First-principles data

At the PBEsol level, Ge2HfO8Ti (I-4, no. 82) (-1.6% biaxial strain parallel to (001)) shows a computed E_g (direct) of 2.802 eV.
According to r2SCAN, BePRb (P63/mmc, no. 194) has a computed E_g (direct) of 1.294 eV.